Calculated properties

orthorhombic perovskite ScAlO₃, interstitial H (Hᵢ) / r2SCAN / volume that one added H atom takes up: 4.9 Å³ / change of the cell's net moment with one H atom added: 1 μB
double perovskite Sr2AlTaO6 (Fm-3m), interstitial H / r2SCAN / volume that one added H atom takes up: 6.3 Å³ / change of the cell's net moment with one H atom added: 1 μB
LiBO2 (Pna21), interstitial H / r2SCAN / volume that one added H atom takes up: 10.9 Å³ / change of the cell's net moment with one H atom added: 1 μB